Computed values

At the rev-vdW-DF2 level, NTi4 (space group #221) shows a density of states within about 0.4 eV of the Fermi level of 0.999 states/eV per atom.

At the MS-B86bl level, Sn substituting for In in NiCu2In (space group P4/mmm) (1 in 8) shows a density of states within about 0.4 eV of the Fermi level of 0.449 states/eV per atom.

According to DFT (r2SCAN), CN2Ti2V (space group #139) has a density of states within about 0.4 eV of the Fermi level of 0.410 states/eV per atom.

At the GAM level, the point defect Cl_Se (next to 1 Mo and 2 V) in MoSe4V (space group #51) (6.25% Cl-doped) shows a density of states within about 0.4 eV of the Fermi level of 0.472 states/eV per atom, a spin polarisation near the Fermi level of -18.71 %, a net spin moment of the cell of 2.104 μB and a largest spin moment on one atom of 0.806 μB.

At the MVS level, purple plague (AuAl2) (space group Fm-3m) (remark: doubtful) shows a density of states within about 0.4 eV of the Fermi level of 0.318 states/eV per atom.

At the MGGAC level, the point defect Vac_Ta⁰ (next to 8 Mo and 6 Ta) in Mo5Ta3 (space group #107) (supercell of 32 atoms) shows a density of states within about 0.4 eV of the Fermi level of 0.611 states/eV per atom.

According to SG4, the point defect Sc_Pd⁰ in AgGaPd2Sc4 (space group #166) (supercell of 32 atoms) has a density of states within about 0.4 eV of the Fermi level of 0.875 states/eV per atom.

According to hybrid DFT (HSE06), the point defect C_i⁰ in Au4Ge3Sr2Zn (space group #115) (supercell of 30 atoms) has a density of states within about 0.4 eV of the Fermi level of 0.325 states/eV per atom.

At the DFT (LDA) level, Hf substituting for Np in NpH2 (space group Fm-3m) (1 in 16) (remark: not the ground state) shows a density of states within about 0.4 eV of the Fermi level of 1.575 states/eV per atom, a spin polarisation near the Fermi level of 78.29 %, a net spin moment of the cell of 55.71 μB and a largest spin moment on one atom of 2.810 μB.

At the optB88-vdW level, a neutral Ga vacancy (4-fold site) in SrRu2IrGa4 (space group R-3m) (32-atom cell) shows a density of states within about 0.4 eV of the Fermi level of 0.597 states/eV per atom.

According to r²SCAN+SOC, the point defect Hf_Ti in Cu3O12Ti4 (space group #204) (substituted fraction x = 1/8) has a density of states within about 0.4 eV of the Fermi level of 0.303 states/eV per atom.

According to hybrid DFT (HSE06), Al8Ir2V (space group #71) has a density of states within about 0.4 eV of the Fermi level of 0.126 states/eV per atom.

At the hybrid DFT (HSE06) level, the point defect Cl_C in AlCTi3 (space group #166) (substituted fraction x = 1/7) shows a density of states within about 0.4 eV of the Fermi level of 0.535 states/eV per atom.

At the DFT (r2SCAN) level, HfN3Y2 (space group #139) shows a density of states within about 0.4 eV of the Fermi level of 0.174 states/eV per atom.

At the DFT-PBEsol level, Ga3Al5N7As (space group Cm) shows a density of states within about 0.4 eV of the Fermi level of 0.039 states/eV per atom.

According to DFT (r2SCAN), a neutral In vacancy in Rh6In3B2Sn2 (space group P-62m) (26-atom cell) has a density of states within about 0.4 eV of the Fermi level of 0.387 states/eV per atom.